Q: What does PBE give for GaAl3N4 (P-43m) (+1% biaxial strain in the (001) plane)?
A: The lowest zone-centre optic mode frequency (negative when imaginary) is 240.5 cm⁻¹ and the average high-frequency dielectric constant is 4.943.